First-principles data

Formula; Symmetry; System; Theory; Remark; Result
2H-WSe2; -; Zr-for-W substitution; r2SCAN+rVV10 with HSE06 band edges; less sure for a partly filled d or f shell; "transition level above valence band (-1/-2) 0.76 eV; transition level below conduction band (-1/-2) 0.74 eV"
a-In–Ga–Zn–O with cation ratio In:Ga:Zn = 1:3:2; -; "Ga atom (bonded to 4 O; 2.47 Å from the defect) at an O vacancy holding two H (charge +2; as one H on metal and a hydroxyl; the missing O was bonded to 2 In, 1 Ga and 1 Zn; nearest metals Ga at 1.7 Å, In at 2.2 Å, Zn at 2.6 Å, In at 2.7 Å and Ga at 3.7 Å)"; LAK on r2SCAN geometries; "such values missed their lab check; a learned potential made the glass"; quadrupole coupling C_Q of ⁷¹Ga 37.5 MHz
amorphous As2Se3; -; reaction As-As + H2O → As-OH + H-As of one molecule with one As-As bond, at one 2.52 Å bond picked for a low transition state, with the attacked As bonded to 2 Se and 1 As, and the leaving As to 2 Se and 1 As at angles of 86° and 96° to the bond; PBE0-D3(BJ) on r2SCAN+rVV10 geometries; "barely checked against measurements; a learned potential made the glass; other bonds change too; probably about 0.2 eV too low, to judge by coupled cluster on molecules; the highest of 2 saddles"; activation barrier (from the molecule's lowest state beside the bond) 0.73 eV
Cu; Fm-3m; Cu migration by the vacancy mechanism, path: a nearest-neighbour hop; r2SCAN; -; migration barrier 0.80 eV
ZnO; P63mc; interstitially incorporated sodium at the prismatic fault with (11-20) habit plane, R = 1/2[1-101], q = +1; r2SCAN; -; "Bader charge of Na (on the lowest site in the fault) 0.86 e; distance from Na to its nearest atom (on the lowest site in the fault) 2.297 Å; Bader charge of Na (far from the fault) 0.82 e; distance from Na to its nearest atom (far from the fault) 2.152 Å"
polar Pca2₁ ZrO2 containing Lu on 6.25% of cation sites together with compensating O-site vacancies on 1.56% of O sites; -; zero external stress, one special quasi-random Zr30Lu2O63 cell, domain-wall-free switching with interchange of the spacer and polar layers; LDA; not checked against measurements; "switching barrier 30.8 meV per formula unit; energy of the reversed state relative to the start, with the dopants left in place 15.2 meV per formula unit; spontaneous polarization (half the charge switched along c) 50.8 μC/cm²"
interstitial H in amorphous In-Ga oxide (In:Ga = 3:1); -; 180-atom sample no. 2, Fermi level at the conduction band minimum, against ½H2; HSE06; "a learned potential made the glass; not checked against measurements"; "formation energy at the most stable site (charge +1) -1.40 eV; formation energy at the most stable site (charge -1, counting only the hydride at -1) 0.92 eV; formation energy at the most stable site (charge -1, as a hydroxyl beside two trapped electrons) 0.31 eV"
bare Rh(111); -; "surface Rh atom (bonded to 9 Rh, and to C of the adsorbate; 0.1 Å above the adsorbate-free surface's top heavy atom) beside the adsorbed product of the step ZnEt2 → ZnEt* + Et*, coverage 1.01 per nm²"; r2SCAN+rVV10; the product may have lower forms; "shortest bond length Rh-Rh 2.68 Å; longest bond length Rh-Rh 2.77 Å; bond length Rh-C (to the adsorbate) 2.08 Å"
loss of one H atom from adsorbed CH3C to the W(110) surface, leaving CH2C* and H*; -; -; RPBE//rev-vdW-DF2; not checked against measurements; reaction energy (each species adsorbed separately) 0.13 eV
gas-phase reaction NbCl4(OH) → NbCl4 + OH; -; -; ωB97M(2)//PBE0-D3(BJ); not checked against measurements; bond dissociation enthalpy at 298 K 349.4 kJ/mol
bare Ir(111); -; ordered monolayer of the thiol C8H18S (R-SH → RS* + ½ H2, R = octyl), 4.49 molecules per nm², 2 per cell; r2SCAN+rVV10 on rev-vdW-DF2 geometries; "not checked against measurements; a thicker slab probably binds a little more strongly"; reaction energy per molecule (from the uncoated surface and the gas, negative if favourable) -2.50 eV
gas-phase reaction W(OiPr)6 → W(OH)(OiPr)5 + propene; -; -; transition-state theory on PBE0-D3(BJ); not checked against measurements; "log10 of the high-pressure rate constant in s⁻¹ (200 °C) -11.7; log10 of the high-pressure rate constant in s⁻¹ (300 °C) -7.1; log10 of the high-pressure rate constant in s⁻¹ (400 °C) -3.9"
amorphous HfO2 with 6.7 OH per nm²; -; "C atom (bonded to H and 2 C; one of 4 alike) of intact adsorbed MgCp2, coverage 0.84 per nm²"; PBEsol ΔSCF on r2SCAN+rVV10 geometries; "its lab check passed, but had no case like this; one small patch, and a learned potential made the glass; partly dissociated, with a bond stretched by over 18%"; core-level C 1s binding energy (from the vacuum level of the adsorbate-free surface, calibrated to one measured line) 287.88 eV
TiN(111) with 1 ML NH on the next N sites and adsorbed NO; -; undissociated, 1.08 molecules/nm²; r2SCAN+rVV10; "not checked against measurements; an idealized termination; a bond of the surface opens"; adsorption energy (negative if bound) -0.45 eV
Si(110), with one H on each top Si atom; -; etch step (*Si)(*SiH)2SiH + H2(g) → (*SiH)2SiH2 + *SiH (H2 breaking the Si-Si back bond), 1.25 nm² cell; HSE06-D3(BJ)//r2SCAN+rVV10; its k-points omit Γ, so the gap may be too wide; "calculated gap of the thin slab with its surface states (before the step) 2.51 eV; highest occupied level of the slab (before the step, relative to vacuum) -5.54 eV; lowest unoccupied level of the slab (before the step, relative to vacuum) -3.03 eV; calculated gap of the thin slab with its surface states (at the transition state) 2.18 eV; calculated gap of the thin slab with its surface states (with the products adsorbed) 2.55 eV"
bare (100)-oriented Ge surface reconstructed into a p(2×2) pattern of tilted dimers; -; SiH3Cl adsorbed, surface cell area 1.28 nm², p = 10 Pa; transition-state theory on HSE06-D3(BJ)//r2SCAN+rVV10; not checked against measurements; log10 of the equilibrium fractional coverage by the intact molecule, ignoring reactions (250 °C) -6.2